BLYP predicts that Nb₂O₅ (niobium oxide) [Pnma] (remark: doubtful: it includes the strain energy of another functional's geometry) has an E_form of -2.72 eV/atom. Experimentally, Nb2O5 (phase not stated) has a formation enthalpy of -463.2 kcal/mol, or -2.869 eV/atom (298 K).

DFT (PBEsol) gives Ba2Au3 [R-3m] an E_form of -0.66 eV/atom.